First-principles data

Hg1 S3 Sn1 in R-3 was studied in DFT-LDA, where its heat of formation equals -0.4 eV per atom.
Ba1 Ca1 O6 Ti2 in P4/mmm was studied in r2SCAN meta-GGA, where its heat of formation equals -3.4 eV per atom.